PBEsol on r²SCAN geometries run on Re interstitial in a-Cu50Ta50, initial guess: largest voids, structure relaxed, mean across sites (remark: not checked against measurements; a learned potential made the glass) finished: E_sol (ref. bulk Re) = 0.77 eV
r²SCAN run on hexagonal tantalum diboride (P6/mmm), Fe_{i} center (remark: not checked against measurements; the ideal crystal is unstable in this method; it pushes an atom of B off its site) finished: dissolution energy of Fe, referenced to bulk Fe = 4.83 eV
r²SCAN run on hexagonal vanadium nitride (P-6m2), Ti_{V} center (remark: not checked against measurements) finished: solution energy of Ti relative to bulk Ti and bulk V = -0.25 eV
RPBE on rescaled r²SCAN geometries run on orthorhombic titanium disilicide (Cmcm), He_{i} center, He dissolved from He gas into its most stable position, adjacent to 5 Si (remark: not checked against measurements) finished: solution energy without ZPE correction = 3.99 eV, zero-point-corrected dissolution energy (zero-point term from r²SCAN) = 4.13 eV
RPBE on rescaled r²SCAN geometries run on hexagonal Ta5N6 (P6_3/mcm), C_{i} center, most stable site: C substituting for N with the N atom pushed out, C with 1 N neighbours, N atoms relaxed off their lattice sites, relative to diamond (remark: not checked against measurements; the real crystal is probably full of vacancies, unlike this ideal one) finished: solution energy without ZPE correction = 3.64 eV
RPBE on r²SCAN geometries run on OsAl (Pm-3m), Sn on Al's site, rich limits set by the pure elements or spontaneous vacancies, ignoring other compounds (remark: not checked against measurements) finished: Sn impurity formation energy in the Os-rich limit, referenced to bulk Sn = 1.22 eV, Sn impurity formation energy in the Al-rich limit, referenced to bulk Sn = 1.95 eV
PBEsol on r²SCAN geometries run on tetragonal niobium trialuminide (I4/mmm), Sn_{Nb} center, rich limits from the elemental reference phases or the onset of spontaneous vacancy formation, neglecting secondary compound phases (remark: not checked against measurements) finished: Sn impurity formation energy in the Nb-rich limit, referenced to bulk Sn = 4.41 eV, Sn impurity formation energy in the Al-rich limit, referenced to bulk Sn = 2.71 eV
r²SCAN+rVV10 on rescaled r²SCAN geometries run on tetragonal dititanium nitride (P4_2/mnm), Br bound to the N vacancy, Br coordinated by 6 Ti, vacancy formation energy included, Br from HBr releasing H2, removed N referenced to elemental N (remark: not checked against measurements) finished: solution energy without ZPE correction = 7.06 eV, zero-point-corrected dissolution energy (zero-point term from r²SCAN) = 7.08 eV
r²SCAN run on Ga interstitial in a-La2Si2O7, defect charge +2, E_F at mid-gap, mean over cells (lowest-energy site in each) (remark: not checked against measurements; a learned potential made the glass) finished: E_sol (ref. bulk Ga) = 0.53 eV, incorporation energy relative to an isolated Ga atom = -2.31 eV
r²SCAN run on Ni3Si (Pm-3m), interstitial Ge (remark: not checked against measurements; it pushes an atom of Si off its site) finished: dissolution energy of Ge, referenced to bulk Ge = 3.92 eV
r²SCAN+rVV10 on r²SCAN geometries run on Ca interstitial in a-ZrO2, defect charge +2, E_F at mid-gap, mean over cells (lowest-energy site in each) (remark: not checked against measurements; a learned potential made the glass) finished: E_sol (ref. bulk Ca) = -5.03 eV, incorporation energy relative to an isolated Ca atom = -7.27 eV
PBEsol on r²SCAN geometries run on cubic niobium carbide (Fm-3m), In_{i} center (remark: not checked against measurements; the ideal crystal is unstable in this method; it pushes an atom of C off its site) finished: dissolution energy of In, referenced to bulk In = 10.65 eV